Ni$_{2}$AuSn$_{4}$ [R$\bar{3}$m, no. 166], +3.6% (11$\bar{2}$0) biaxial strain / TASK / mean density of states in a window of roughly ±0.2 eV centred on E$_{F}$ 0.373 states/eV per atom
Ta3N5 [Cmcm], -0.5% biaxial strain in the (100) plane / DFT-r2SCAN / m$_{h}$* (harmonic average over directions) 0.559 m_0 / elastic strain energy 0.842 meV/atom / average of the two in-plane principal stresses (tension taken as positive) -1.914 GPa
Ba$_{2}$SrTlO [P4/mmm, no. 123] / DFT-HSE06 / calculated electronic band gap 0.0 eV
LaCoZn$_{6}$ [P4/mmm, no. 123] / PET-OMat-S (machine-learned potential) (remark: not the ground state) / polycrystalline shear modulus in the Voigt-Reuss-Hill approximation 13.10 GPa / aggregate Young's modulus Y (VRH) 37.05 GPa / C11 106.2 GPa / C12 47.07 GPa / C13 61.27 GPa / C33 100.7 GPa
Pt$_{7}$Ag [Fm$\bar{3}$m, no. 225] / DFT (LDA) (remark: doubtful) / mean density of states in a window of roughly ±0.2 eV centred on E$_{F}$ 1.286 states/eV per atom
PtNiSi$_{2}$ [Pm, no. 6], +1.6% (001) biaxial strain / DFT-r2SCAN / average volume per atom 14 Å³ per atom
PbMn$_{2}$F$_{6}$ [P$\bar{3}$1m, no. 162], AFM stacking of FM (0001) layers / PBEsol0 / maximum local spin moment 4.636 μB
AuBGeS$_{4}$ [I$\bar{4}$, no. 82], at the lattice parameters of AgBGeS$_{4}$ / DFT-HSE06 / calculated electronic band gap 2.1 eV